Crystal & Symmetry & System & Theory & Remark & Result \\
\hline
Ta2Sn & P63/mmc & - & DFT-PBE & - & atomic volume 19.2 A^3/atom \\
NaH$_{2}$P$_{3}$O$_{9}$ & #2 & on the lattice of NaH2As3O9 & DFT-r2SCAN & - & average nearest-neighbor distance 1.459 Å; mean distance between the P site and its first-shell neighbors 1.621 Å \\
AuSn$_{8}$Sb & #21 & -0.8% biaxial strain in the (001) plane & DFT-PBE & doubtful: the k-mesh, or the interpolation on it, may be too coarse & mean density of states in a window of roughly ±0.2 eV centred on E$_{F}$ 0.545 states/eV per atom \\
Ca$_{3}$GeS & #74 & - & DFT-r2SCAN & - & unit cell dimension a 7.288 Å; b lattice parameter 10.74 Å; unit-cell parameter c 7.263 Å; density 2.628 g/cc; average nearest-neighbor distance 2.774 Å; minimum nearest-neighbour distance for Ca 2.703 Å \\